Calculated properties

According to PBEsol on HSE06 geometries, Si on Hf's site next to Ta on Hf's site in monoclinic HfO2 [P21/c] (charge 0, spin 1/2, about C1 symmetry, nucleus: Ta with 7 O at 1.97 to 2.24 Å, part of the defect, 4.0 Å from the atom with the most spin) (remark: transition-metal guests' couplings missed their lab check; the isotropic part lacks core polarization) has an axial ¹⁸¹Ta hyperfine coupling b (A∥ = a + 2b) of 2.40 MHz.